Q: What does r2SCAN+rVV10 give for Mo(110), with half a layer of O in threefold hollows (2×1), after adsorbing 3.6 Cl per nm² (1.12 nm² cell) (remark: a rebuilt layer, which a real surface needn't reach; from a provisional projection)?
A: The mean ICOHP of the intact back bonds to Mo, O before the modification (surface Mo bonded to 1 Cl of the added atoms) is -2.30 eV and the mean ICOHP of the intact back bonds to Mo, O after the modification (surface Mo bonded to 1 Cl of the added atoms) is -2.21 eV.